Simulation summary

Q: What does r2SCAN+rVV10 give for ZnRh2SiS6 in Imm2?
A: The energy of formation is -0.75 eV per atom.